Task: estimate the r2SCAN with spin–orbit coupling result for holes in Ag2BeSnSe4 (I-42m) (remark: The undoped crystal's own electrons and holes change the coefficient by 10 μV/K or more up to 10¹⁸ per cm³ at 300 K, up to 10¹⁹ at 600 K and up to 10²⁰ at 900 K, and the second set's often at heavier doping and lower temperature too. Those values, of which some even have their sign reversed, hang on the gap, and on giving electrons and holes the same relaxation time. r2SCAN usually makes a gap too narrow. HSE06 gives these bands a gap of 0.64 eV).
Answer: highest power factor over relaxation time (with a coefficient of at least 100 microvolt per K, 300 K) 16 ×10¹⁰ W/(m K² s)